S_Co at the Σ3 (112)[11̄0] STGB in fluorite-structured CoSi₂, substituting for Co 1.1 Å from the boundary plane, one solute atom per 1.04 nm²
functional: DFT-r2SCAN
remark: not checked against measurements
energy change on moving the solute from a substitutional site in bulk CoSi₂ to the segregation site: -0.44 eV